cubic Y2O3 (Ia-3), vacancy of Y next to interstitial H, charge -1, spin 1/2, on the Y site with 6 O at a mean 2.28 Å, about C1 symmetry, nucleus: Y with 6 O at 2.21 to 2.35 Å, 2.34 Å from the atom with the most spin / HSE06 (remark: this charge is never the stable one; the isotropic part lacks core polarization) / ⁸⁹Y isotropic hyperfine coupling constant 6.25 MHz / A_dip(⁸⁹Y) (A∥ = A_iso + 2A_dip) 0.16 MHz
gas-phase ligand exchange between SnH(CH₃)₃ and SiH₄ to form SnH₂(CH₃)₂ and SiH₃CH₃ / PW6B95-D3(BJ)//ωB97X-D3(BJ) (remark: not checked against measurements) / enthalpy change of the reaction at 298 K -17.2 kJ/mol
Cu on a Si site at the Σ5 (210)[001] symmetric tilt grain boundary of CaF2-type NiSi₂, one solute per 1.30 nm² of boundary area / PBEsol (remark: not checked against measurements; the fracture surfaces are metastable; a lower, rearranged form isn't counted; the cut leaves faces that lie above the crystal's plain ones) / Rice-Wang change in work of separation per solute atom, solute at its most stable site on either fracture surface (negative if embrittling) 0.43 eV
acetylacetone (enol) adsorbed on chlorinated α-Al2O3(0001), with 5.1 terminal Cl and 5.1 bridging OH per nm², coverage 0.73 × 10¹⁴ cm⁻², molecular state / r2SCAN+rVV10 / deformation energy of the surface 1.39 eV / ΔE_def of the adsorbate 0.16 eV / adsorbate-surface interaction energy relative to the deformed fragments -2.73 eV / adsorption energy contribution from nonlocal vdW correlation -0.54 eV
TiCl4 adsorbed on Al-terminated Al3Ti(110) precovered with 17.1 H per nm², 1.4 nm² cell / optB88-vdW//rev-vdW-DF2 (remark: the same calculation in rev-vdW-DF2 missed its lab check on clean surfaces; an adsorbed state may be short-lived; the search may have missed a lower arrangement of the layer) / adsorption energy E_ads (negative = bound) -1.44 eV
substitutional H on one Si site 2.5 Å below the Si-terminated (112) surface of tetragonal MoSi₂, H in a side position in the vacancy, including vacancy formation / rev-vdW-DF2 (remark: metastable, as a structure with a displaced host atom lies lower) / height of the hydrogen atom over the uppermost atoms of the pristine surface -3.34 Å / off-center displacement of H 1.11 Å / closest hydrogen–molybdenum contact distance 1.86 Å / closest hydrogen–silicon contact distance 2.24 Å / net charge on hydrogen (Bader partitioning) -0.29 e / maximum displacement of the host atoms 0.97 Å
a single In adatom at an A step (with a square microfacet) of Rh(111) / PBEsol (remark: the same calculation in r2SCAN+rVV10 missed its lab check on metal adatoms) / adsorption energy at the step foot, relative to the free atom (negative = bound) -4.716 eV
HF adsorbed on Al/Ru-terminated RuAl(110) / optB88-vdW//rev-vdW-DF2 (remark: the same calculation in rev-vdW-DF2 missed its lab check on binding energies) / adsorption Gibbs free energy ΔG_ads(T, p) at T = 200 °C and p = 10 Pa, harmonic approximation 0.65 eV / adsorption Gibbs free energy ΔG_ads(T, p) at T = 300 °C and p = 10 Pa, harmonic approximation 0.84 eV / adsorption Gibbs free energy ΔG_ads(T, p) at T = 400 °C and p = 10 Pa, harmonic approximation 1.03 eV
clean InN(0001̄) with a 2×2 In-adatom reconstruction, reaction Ga(C2H5)3(g) → Ga(C2H5)2* + C2H5* (dissociative adsorption; Ga(C2H5)2 goes to the N rest atom and C2H5 to the In adatom) at an adatom and the nearest rest atom (bare In and bare N), 1.30 nm² surface cell / r2SCAN+rVV10 (remark: this method missed its lab check on barriers; a barrierless path may exist; a lower path may exist) / activation barrier from the adsorbed state 0.04 eV / transition-state energy relative to the separated reactants -2.51 eV / reverse activation energy 0.94 eV
abstraction reaction IrCl(CO)₃ + CH₃ → Ir(CO)₃ + CH₃Cl in the gas phase / CCSD(T)//ωB97X-D3(BJ) (remark: the same calculation in ωB97M-V missed its lab check on activation energies; strong spin-orbit coupling is left out; its basis overbinds saddles with such heavy atoms, so the barrier is probably too low) / activation enthalpy ΔH‡ at 298 K for the doublet pathway from isolated reactants 83.3 kJ/mol
hydroxylated monoclinic HfO2(-111), with 2.3 terminal OH and 2.3 bridging OH per nm², band of the C-C stretch of CH bonded to two C and Hf (mixed with the bend of CH bonded to two C and Hf; the higher in wavenumber of 2 such; 4 modes per cell) at the reacting site after the step O-H* + HfCp2Cl2 → O-Hf(C5H5)2Cl* + HCl, 1.3 nm² cell / PBEsol (remark: not checked against measurements; the product may have lower forms) / IR intensity per cell with the field normal to the surface 0.4 km/mol
a free-standing (110) film of 6 cation layers cut from rutile (P42/mnm) SnO2, 2×1 cell, bare, doped with 1 Ti for Sn per 43 Å² cell, dopants in the outermost cation layer / LDA on r2SCAN+rVV10 geometries (remark: the same calculation in r2SCAN+rVV10 missed its lab check) / segregation energy relative to the slab center (negative = favorable) -0.556 eV per Ti